When CuMn4FeS8 [F-43m, No. 216] is calculated with PBEsol, the mean atomic volume is 15.2 A^3/atom.